compound; case; functional; remark; result
gas-phase EI fragmentation pathway Ta(CF3)Cl4 + e⁻ → Ta(CF3)Cl3 + Cl⁺ + 2e⁻; -; ωB97M-V//ωB97X-D3(BJ); not checked against measurements; thermochemical threshold energy at 0 K 16.63 eV
initially bare β-Si3N4(10-10) surface at an adsorbed Cl coverage of 13.6 nm⁻²; surface unit cell of 1.32 nm²; rev-vdW-DF2//r²SCAN+rVV10; a rebuilt layer, which a real surface needn't reach; shift of the vacuum level from the unmodified surface (against the potential deep in the slab) 0.11 eV
Cl-terminated Si(001)-2×1 (except at the reaction site); reaction BCl3(g) → BCl2* + Cl* (dissociative adsorption) at the two atoms of one dimer (bare Si and bare Si), 2.36 nm² surface cell; transition-state theory on rev-vdW-DF2//r²SCAN+rVV10; "r2SCAN+rVV10 missed its lab check on barriers; a barrierless path may exist"; "log10 of the rate of crossing the barrier in s⁻¹ (from the gas at 1 Torr, per free site, 400 °C) 3.0; log10 of the rate of crossing the barrier in s⁻¹ (from the gas at 1 Torr, per free site, 600 °C) 2.8; log10 of the rate of crossing the barrier in s⁻¹ (from the gas at 1 Torr, per free site, 800 °C) 2.8; log10 of the rate of crossing the barrier in s⁻¹ (from the gas at 1 Torr, per free site, 1000 °C) 2.7; log10 of the rate constant of crossing the barrier in s⁻¹ (from the adsorbed state, 400 °C) 11.3; log10 of the rate constant of crossing the barrier in s⁻¹ (from the adsorbed state, 600 °C) 11.5"
the aqueous cleavage of the Si-O bond of Si(OH)2-O in the ring Si(OH)2O(Si(OH)2O) (a cluster model of strained SiO2) by HF with H3O⁺; 3 further explicit waters, etchant at 1 mol/L, its parts already together, associative path; LC-ωPBE-D3(BJ)/SMD//B3LYP-D4; "this method missed its lab check; the change with temperature is unreliable"; log10 of the Eyring rate per bond in s⁻¹ (80 °C, 1 mol/L of preassociated etchant) 6.0
non-polar orthorhombic (Pbcn) HfO2 with Gd on 3.12% of the cation sites and Ta on 3.12% of the cation sites; stress-free, one quasi-random Hf30GdTaO64 cell; HSE06 on r²SCAN+rVV10 geometries; not checked against measurements; energy relative to the polar Pca21 phase -7.3 meV per formula unit
reaction Ta(N(CH3)2)2(NH)* → Ta(N(CH3)2)(NH)* + N(CH3)2* on N-terminated ε-TaN(10-11); -; optB88-vdW//rev-vdW-DF2; the same calculation in rev-vdW-DF2 missed its lab check; activation barrier from the adsorbed reactant 1.11 eV
V_N near the Si3N4/Si(111) interface; 3-coordinated site (all Si) in amorphous Si3N4, 4.2 Å away from interface 2; HSE06; "one site in one model; shallow levels aren't counted; includes a wider rearrangement of the stack"; "stable charge with the Fermi level at the VBM of Si 1 e; stable charge with the Fermi level at the CBM of Si 0.00 e"
low-density a-InGaZnO4 (ρ = 5.24 g/cm³); "In atom (with a share of the trapped electrons; neighbours O at 2.08, 2.21 and 2.25 Å; nearest metal Zn at 2.66 Å; 2.96 Å from the defect) at interstitial H (charge -1; as a hydroxyl; nearest metals Ga at 2.5 Å, In at 2.6 Å, In at 2.9 Å, Ga at 2.9 Å and In at 3.0 Å)"; r²SCAN; "a learned potential made the glass; metals trap two of the electrons, and in HSE06 such forms are almost never as stable as charge +1; includes a lasting rearrangement of the glass"; gain of s electrons in the atom's sphere (relative to the same atom without the defect) 0.16